Computed values

Compound; Symmetry; Case; observed; Method; Remark; Result
B3 P2 Sb1; Imm2; at 6 GPa; -; AM05; -; cell volume per atom 13.1 Å^3/atom
Ir2CoAl3; P4/mmm; -; -; PBEsol; -; E_f -0.83 eV/atom
Ga4BP5; R3m; -; -; AM05; doubtful: it includes the strain energy of another functional's geometry; E_f -0.26 eV/atom
FeRu3Ga12; Amm2; +3.6% biaxial strain in the (001) plane, other dimensions held; -; LDA; -; calculated electronic band gap 0.34 eV
Br2 Cl1 Rh1; C2/m; -; -; MACE-MPA-0+D3(BJ) (machine-learned potential); -; cell volume per atom 25.1 Å^3/atom
Li3AsO4 (trilithium arsenate); I-42m; -; -; optB86b-vdW; doubtful; reciprocal of the direction-averaged inverse hole effective mass 7.799 m_0
Ag1 Cu1 Pt1; P4/nmm; on the lattice of CoPtCu; -; r²SCAN; -; "⟨dNN⟩ 2.513 Å; average nearest-neighbor distance at the 12-coordinate Ag site 2.714 Å"
Al3InP2Sb2; Cm; -; -; r²SCAN; -; cell volume per atom 25.9 Å^3/atom
Br6 Ca1 In2 Pb1; R3; +1.5% uniaxial strain along [0001]; -; r²SCAN; -; cell volume per atom 37.2 Å^3/atom
Sc3Ga4Si2; P-62m; -; -; HSE06; -; cell volume per atom 17.4 Å^3/atom
Cs2AuI; P4/mmm; -; -; PBEsol; -; E_f -0.93 eV/atom
Hf2Ti2CN3; P-3m1; -; -; optB86b-vdW; -; E_f -1.56 eV/atom
Ge1 Li1 P1; R3m; -; -; M05; -; calculated electronic band gap 1.63 eV
Co2 Mo1; Immm; +2% biaxial strain in the (001) plane; -; PBEsol; -; cell volume per atom 12.0 Å^3/atom
NaCl-type gallium(II) telluride; -; +1.5% biaxial strain in the (001) plane; unstrained GaTe (C2/m): band gap 1.66 eV (298 K); LDA; -; calculated electronic band gap 0.00 eV
NiCo2Pt; P4/mmm; -; -; HSE06; -; magnetization M 1.38 μB per atom